Calculated properties

Within r2SCAN+rVV10, a surface O atom (bonded to 3 Hf, and to Si of the adsorbate; 0.5 Å below the adsorbate-free surface's top heavy atom) beside intact adsorbed SiH(NMe2)3 on bare monoclinic HfO2(-111) (coverage 0.76 per nm²) is found to have a shortest bond length O-Hf of 2.20 Å, a longest bond length O-Hf of 2.34 Å and a bond length O-Si (to the adsorbate) of 1.76 Å.